crystal	case	functional	remark	trap energy ET − Ev in InP band-edge reference, vertical transition -1 → -2 [eV]	lattice relaxation energy following the vertical -1 → -2 transition [eV]	trap energy ET − Ev in InP band-edge reference, vertical transition -2 → -1 [eV]	lattice relaxation energy following the vertical -2 → -1 transition [eV]	ΔQ between the relaxed geometries of charge states -1 and -2 [amu^½ Å]
In substituting for P near the interface between Al2O3 and In-terminated InP(001)	7.8 Å into the InP from interface 2, the lower cation-terminated (001) face of InP against Al2O3, at a site bonded to 4 In	hybrid DFT (HSE06)	one site in one model; one charge is only metastable; this method missed its lab check	1.62	0.26	1.12	0.25	3.3